r2SCAN predicts that interstitial C impurity at a Σ17 asymmetric high-angle grain boundary in bcc Mo (61.9°, (1 5̄ 5)/(7̄ 1̄ 1)) (site 14 of 64, sorted from most to least stable with an ML potential, 0.71 solute atoms nm⁻²) has a minimum C-Mo internuclear distance of 2.01 Å, a C solute Bader net charge of -1.58 e and a Voronoi volume of the C solute of 9.6 Å^3.
RPBE + transition-state theory with r²SCAN vibrations gives RhAl [Pm-3m] (stoichiometric crystal) (remark: the same calculation in r2SCAN missed its lab check on diffusion in compounds; a lower path may exist) an activation energy for net-transport (non-tracer) diffusion of whole formula units at 300 °C of 3.51 eV, a log10 of the mass-transport (not tracer) diffusion coefficient of whole formula units in cm²/s at 100 °C of -49.3, a log10 of the mass-transport (not tracer) diffusion coefficient of whole formula units in cm²/s at 300 °C of -32.8 and a log10 of the mass-transport (not tracer) diffusion coefficient of whole formula units in cm²/s at 400 °C of -28.2.
RPBE on r²SCAN geometries predicts that Si replacing Ru at the peak of the γ-surface path for a 1/3[11̄00] displacement on (0001) in ruthenium [P6₃/mmc] (remark: not checked against measurements; the reference site may not be converged) has a segregation energy at the site closest to the fault plane (negative = bound) of -0.469 eV.
r²SCAN+rVV10 predicts that the band of the Al-O stretch of OH bonded to two Al (the lower in wavenumber of 2 such; 2 modes per cell) at the reacting site after the step O-H* + MoOCl4 → O-MoOCl3* + HCl on hydroxyl-terminated α-Al₂O₃(0001) (15.3 μ-OH/nm²) (lateral cell size 1.4 nm²) (remark: such values missed their lab check in r2SCAN+rVV10; the product may have lower forms; less sure, as it couples to atoms that were held) has a harmonic vibrational frequency (intensity-weighted average) of 676 1/cm.
r²SCAN + one-dimensional multiphonon theory with HSE06 coupling gives a Fe-on-Si substitution (FeSi) in quartz (silica) [P3₂21] (spin magnetic moments of 5 and 4 μB in charge states -1 and -2, respectively) (remark: the repulsion is overstated; depends on where the coupling is taken; such values missed their lab check badly, and real capture can be far faster) a σn(T = 300 K) for direct multiphonon capture of an electron at a defect of charge -1 of 2.3e-24 cm².
rev-vdW-DF2 predicts that the reaction RuO(OH)* → RuO* + OH* on Al-terminated RuAl(100) (remark: this method puts whole depositions too far uphill) has a reaction energy E_rxn, non-interacting separate adsorbates of 0.05 eV.
r²SCAN+rVV10 predicts that P substitutional at the Mo site of freestanding single-layer 2H-MoTe₂ (remark: not checked against measurements) has a formation energy when neutral (from black P and bcc Mo) of 3.15 eV.
CCSD(T)//ωB97X-D3(BJ) predicts that dissociative electron capture by gaseous Co(O)H to give CoO + H⁻ (remark: not checked against measurements; some of this molecule's thresholds have a large triples correction) has a 0 K thermochemical threshold energy of 1.77 eV.
PBE0-D3(BJ)/SMD//B3LYP-D4 with no outer waters predicts that the aqueous equilibrium [RuOF4(H2O)] + HF ⇌ [RuOF4(HF)] + H2O (remark: not checked against measurements, and ωB97M-V/SMD's mean absolute error on binding constants is 8.1 log units) has a logarithm of the equilibrium constant (log_10 K) at 25 °C of -9.1.
ωB97M-V//ωB97X-D3(BJ) predicts that gaseous YH(OMe) (name: hydrido(methoxo)yttrium) (remark: not checked against measurements) has an EA (adiabatic) of 0.78 eV.
transition-state theory on ωB97M-V//PBE0-D3(BJ) gives the gas-phase reaction V(NEtMe)4 → V(NHMe)(NEtMe)3 + C2H4 (remark: not checked against measurements) a log10[k∞(200 °C)/s⁻¹] of -17.3, a log10[k∞(300 °C)/s⁻¹] of -12.0 and a log10[k∞(400 °C)/s⁻¹] of -8.2.
r2SCAN predicts that Bi on Ag's site at the top of the slip by 1/6[11-2] on (111) in Ag [Fm-3m] (remark: not checked against measurements) has a segregation energy at the site closest to the fault plane (negative = bound) of -0.105 eV and a change in fault energy per 1% of sites, estimated for a dilute random solid solution of -3.1 mJ/m².
r²SCAN-D4//ωB97X-D3(BJ) gives the gas-phase dissociative ionization e⁻ + Se(NMe2) → Se⁺ + NMe2 + 2 e⁻ (remark: not checked against measurements) a 0 K thermochemical threshold energy of 12.24 eV.
r2SCAN gives an In atom (bonded to 4 O; to 5 O without the defect; 3.12 Å from the defect) at an O vacancy holding two H (charge +2; as one H on metal and a hydroxyl; the missing O was bonded to 2 Ga and 1 Zn; nearest metals Ga at 1.9 Å, Ga at 2.0 Å, Zn at 2.9 Å, Ga at 3.3 Å and Ga at 3.3 Å) in a-InGaZnO (In:Ga:Zn = 1:3:2) (remark: such values missed their lab check, which had only other elements; a learned potential made the glass) a ¹¹⁵In quadrupole coupling C_Q (eQV_zz/h) of 238 MHz and a ηQ of 0.56.
r²SCAN-D4//ωB97X-D3(BJ) gives the gas-phase dissociative electron attachment e⁻ + TaMeCl → TaCl⁻ + CH3 (remark: not checked against measurements; includes a large, rough spin-orbit shift; a ground state's spin is unsure) a 0 K thermochemical threshold energy of 1.93 eV.
HSE06 predicts that a P-on-Si substitution next to the Si vacancy (PSi–VSi) in 4H-silicon carbide [P6₃mc] (4H polytype, charge -2, spin 1/2, on the hexagonal site of Si and the quasi-cubic site of Si, about C1 symmetry, nucleus: C with 3 Si at 1.78 to 1.79 Å, 3.38 Å from the atom with the most spin) has an A_iso(¹³C) of 24.5 MHz, an anisotropic ¹³C HFC A_aniso (A∥ = A_iso + 2A_aniso) of 11.0 MHz, a N↑ − N↓ in the atom's Voronoi cell of 0.115 electrons, a local s-channel spin population (PAW-sphere projection) of 0.005 electrons and a p-orbital spin population in the atom's PAW sphere of 0.061 electrons.